{"formula": "Mg6La2Ge3", "case": "(10-10) film, about 7 Å thick (on the ordered crystal's own axes), with Pb for the outermost Ge", "xc": "PBEsol", "mean density of states in a window of roughly ±0.2 eV centred on EF [states/eV per atom]": 0.604}
{"formula": "TaSiP", "case": "(100) film, about 8 Å thick (on the ordered crystal's own axes), with V for the outermost Ta", "xc": "LDA", "remark": "doubtful", "vacuum work function [eV]": 5.2}
{"formula": "LaYAgCu", "sg": "P4mm", "case": "Cd substituting for Cu, 1 in 8", "xc": "PBEsol", "mean density of states in a window of roughly ±0.4 eV centred on EF [states/eV per atom]": 0.878}
{"formula": "AuBa2O2Br", "sg": "R-3m", "case": "Te at the Br position (TeBr), site fraction 1/4", "xc": "r2SCAN", "net spin magnetic moment per cell [μB]": 1, "maximum site-projected spin moment [μB]": 0.378}
{"formula": "M-type TaLuO4", "sg": "C2/c", "case": "S at the O position (SO) (3-fold site), site fraction 1/16", "xc": "r2SCAN", "substitution energy E_sub [eV]": 4.5}
{"formula": "cotunnite-type MnF2", "xc": "PBEsol+DMFT", "remark": "not the ground state", "long-time d-shell moment in the paramagnet (maximum over sites) [μB]": 4.928, "largest instantaneous d-shell moment m_inst [μB]": 4.935}
{"formula": "FeMnSi", "sg": "P3m1", "case": "neutral Mn vacancy defect (VMn) (8-fold site), 36-atom host supercell, chemical potentials taken from the elemental phases", "xc": "optPBE-vdW", "remark": "not the ground state; doubtful: it includes the strain energy of another functional's geometry", "energy of formation [eV]": 1.2}
{"formula": "InGeGaTe3", "sg": "P3m1", "xc": "MS0", "mean density of states in a window of roughly ±0.4 eV centred on EF [states/eV per atom]": 0.365}
{"formula": "Hf3Zr3P2As2", "sg": "Cm", "xc": "HISS", "mean atomic volume [Å³ per atom]": 20}
{"formula": "RuHfLa2As2O2", "sg": "P-4m2", "xc": "r2SCAN", "mean atomic volume [Å³ per atom]": 19}
{"formula": "BiAuCaSe3", "sg": "P2_1/m", "xc": "HSEsol", "calculated smallest valence-to-conduction band gap at the same k-point [eV]": 0.584}
{"formula": "Ga3InNi4La2", "sg": "P-4m2", "case": "neutral antisite Ga on the La sublattice (GaLa), 30-atom supercell", "xc": "HSE06", "mean density of states in a window of roughly ±0.4 eV centred on EF [states/eV per atom]": 0.513}
{"formula": "Bi4As3", "sg": "R-3m", "case": "Sb at the Bi position (SbBi) (3-fold site), site fraction 1/16", "xc": "r2SCAN+SOC", "remark": "doubtful: the cells may differ in a second way, such as a distortion that only some of them made, so their differences needn't come from the stated change", "mean density of states in a window of roughly ±0.4 eV centred on EF [states/eV per atom]": 0.434}
{"formula": "Al2GeSe", "sg": "I-42d", "case": "S at the Se position (SSe), site fraction 1/10", "xc": "SCAN+rVV10", "calculated largest eigenvalue gap in the neighborhood of the Fermi level [eV]": 1.437, "calculated HOMO-LUMO energy gap ΔEHL [eV]": 1.437}
{"formula": "W8Ti", "sg": "I4/mmm", "xc": "PET-OMAD-S (machine-learned potential)", "Voigt–Reuss–Hill shear modulus [GPa]": 107.2, "modulus of elasticity (Hill average) [GPa]": 283.8, "C11 [GPa]": 399.1, "C12 [GPa]": 199.7, "C13 [GPa]": 199.6, "C33 [GPa]": 408.7}
{"formula": "Au2GeSb", "sg": "R-3m", "case": "(11-20)-oriented surface, 7.9 Å thin film", "xc": "HISS", "remark": "doubtful: it includes the strain energy of another functional's geometry", "surface energy per unit area [J/m^2]": 0.5}
{"formula": "SnHgCu2S2Se2", "sg": "C2", "case": "Br at the S position (BrS), site fraction 1/8", "xc": "PET-OMat-S+D3(BJ) (machine-learned potential)", "substitution energy E_sub [eV]": 0.3}
{"formula": "FeBi2F8", "sg": "C2/m", "case": "(100) surface, 9.3 Å film", "xc": "r2SCAN+rVV10", "maximum site-projected spin moment [μB]": 3.375}
{"formula": "Al5Ru6Ti", "sg": "Cmmm", "xc": "PET-MAD-S 1.6 (machine-learned potential)", "mean atomic volume [Å³ per atom]": 13}
{"formula": "WNbTa2S8", "sg": "P-6m2", "case": "neutral interstitial H (H_i), 36-atom host supercell, chemical potentials taken from the elemental phases", "xc": "PET-MAD-S 1.6 (machine-learned potential)", "remark": "doubtful: it includes the strain energy of another functional's geometry", "energy of formation [eV]": 0.0}
{"formula": "MgPd2Zn", "sg": "P4/mmm", "case": "neutral Mg vacancy, 32-atom cell", "xc": "PBEsol", "mean density of states in a window of roughly ±0.4 eV centred on EF [states/eV per atom]": 0.247}
{"formula": "TlScGeCl6", "sg": "P312", "case": "(11-20)-oriented surface, 10.0 Å thin film", "xc": "HSEsol", "electron affinity χ [eV]": 3.0}
{"formula": "ZrNi2Sn", "sg": "P63/mmc", "case": "(11-20) surface, 10.6 Å film", "xc": "r2SCAN", "average nearest-neighbor distance ⟨dNN⟩ [Å]": 2.575, "extent of the slab's atomic coordinates along the surface normal [Å]": 8.924, "smallest interatomic separation [Å]": 2.491}
{"formula": "AlInN2", "sg": "Pna2_1", "xc": "PET-OMAD-S (machine-learned potential)", "formation enthalpy [eV per atom]": -0.7}
{"formula": "Al12Cr", "case": "(001)-cut slab, ca. 8 Å thick, outermost aluminum exchanged for gallium", "xc": "PBEsol+DMFT", "long-time d-shell moment in the paramagnet (maximum over sites) [μB]": 0.921, "largest instantaneous d-shell moment m_inst [μB]": 2.217, "ratio of the quasiparticle effective mass to the band mass": 1.330}
{"formula": "Sr3ZnTaNbO9", "sg": "P3m1", "xc": "HSEsol", "calculated band gap [eV]": 4.6}
{"formula": "BiIn", "sg": "Pmmn", "case": "(010)-oriented surface, 11.3 Å thin film", "xc": "HSE06", "vacuum work function [eV]": 4.1}
{"formula": "HfZr4Zn3", "sg": "P4/mmm", "xc": "optB88-vdW", "mean density of states in a window of roughly ±0.4 eV centred on EF [states/eV per atom]": 0.840}
{"formula": "Co2BaSi2", "case": "(101)-cut slab, approximately 11 Å thick, indexed in the ordered unit cell, with As on the outermost Si sites", "xc": "r2SCAN", "calculated band gap [eV]": 0.0}
{"formula": "Ni5AgTe8", "sg": "I-4m2", "case": "neutral antisite Ag on the Ni sublattice (AgNi) (4-fold site), 28-atom supercell", "xc": "SCAN+rVV10", "mean density of states in a window of roughly ±0.4 eV centred on EF [states/eV per atom]": 0.591}
{"formula": "Rh3CoAs4P4", "sg": "P1", "xc": "AM05", "remark": "doubtful: it includes the strain energy of another functional's geometry", "formation enthalpy [eV per atom]": -0.6}
{"formula": "Ag4TiSc", "sg": "P4/mmm", "xc": "r2SCAN", "a [Å]": 3.465, "cell parameter along the c axis [Å]": 8.857, "density ρ [g cm⁻³]": 8.187, "average nearest-neighbor distance ⟨dNN⟩ [Å]": 2.853, "smallest interatomic separation [Å]": 2.842}